First-principles data

At the DFT-PBEsol level, the neutral Nb vacancy in B1 NbC (cell size N_atoms = 32) shows a near-Fermi-level density of states (DOS, window half-width ≈ 0.4 eV) of 0.346 states/eV per atom. According to DFT-PBEsol, HfGeSi (space group F222) has a near-Fermi-level density of states (DOS, window half-width ≈ 0.4 eV) of 0.314 states/eV per atom. According to DFT-PBEsol, Pd substituting for Au (next to 10 Au and 2 Sn) in Au5Sn (space group R32) (5% Pd) has a near-Fermi-level density of states (DOS, window half-width ≈ 0.4 eV) of 0.297 states/eV per atom. According to DFT-PBEsol, the neutral Au vacancy in Pt-Au compound Pt₇Au (space group #225) (cell size N_atoms = 32) has a near-Fermi-level density of states (DOS, window half-width ≈ 0.4 eV) of 1.248 states/eV per atom. According to DFT (LDA), the neutral Zr vacancy (next to 3 C and 3 N) in Zr₃CN₂ (space group #164) (cell size N_atoms = 24) has a near-Fermi-level density of states (DOS, window half-width ≈ 0.4 eV) of 0.185 states/eV per atom. According to DFT-r2SCAN, a neutral La self-interstitial in LaB₆ (lanthanum boride) (space group #221) (cell size N_atoms = 28) has a near-Fermi-level density of states (DOS, window half-width ≈ 0.4 eV) of 0.207 states/eV per atom. At the DFT-r2SCAN level, Sn substituting for Ga (next to 4 Sb) in Ga3AsSb2 (space group P3m1) (1 in 12) shows a near-Fermi-level density of states (DOS, window half-width ≈ 0.4 eV) of 0.122 states/eV per atom. At the WC level, neutral antisite Cu on the Be sublattice in Be-Cu-Cd compound Be₄CuCd (space group #216) (cell size N_atoms = 24) shows a near-Fermi-level density of states (DOS, window half-width ≈ 0.4 eV) of 0.133 states/eV per atom. At the DFT-PBE level, Ga on the Zn site in Y-Pt-Zn compound Y₂PtZn (space group #123) (with 25% gallium) shows a near-Fermi-level density of states (DOS, window half-width ≈ 0.4 eV) of 0.605 states/eV per atom. At the WC level, Y on the Ca site (next to 1 Ca, 12 Mg and 3 Sr) in ordered Sr₀.₂₅Ca₀.₇₅Mg₂ (space group #156) (1 of 9 replaced) shows a near-Fermi-level density of states (DOS, window half-width ≈ 0.4 eV) of 0.728 states/eV per atom. At the PBE+D4 level, the neutral In vacancy in In₂GaAl₃As₆ (indium gallium aluminum arsenide) (space group #12) (cell size N_atoms = 36) shows a near-Fermi-level density of states (DOS, window half-width ≈ 0.4 eV) of 0.369 states/eV per atom. At the DFT-PBE level, Ta₃WC₂ (tantalum tungsten carbide) (space group #156) shows a near-Fermi-level density of states (DOS, window half-width ≈ 0.4 eV) of 0.316 states/eV per atom.